Computed values

formula; system; theory; remark; reactive adsorption energy from the gas (negative if exothermic) [eV]
MoO2Cl2 on GaN(10-10) with every surface Ga bonded to one F and every surface N bonded to one H; coverage 1.01 per nm², reacted: MoO2FCl2 (with F from the surface, on F and Ga); rev-vdW-DF2//r²SCAN+rVV10; "not checked against measurements; other products may be lower"; -0.92
SiH2(NEt2)2 adsorbed on hydroxylated bixbyite In2O3(111), with 3.4 bridging OH per nm²; coverage 0.56 per nm², reacted: split into SiC8H21N2 (on O) and H (on O), 1 Si-H bond opened; r²SCAN+rVV10; "not checked against measurements; electrons probably enter the slab's conduction band, so it's sensitive to the cell and method; other products may be lower"; -2.32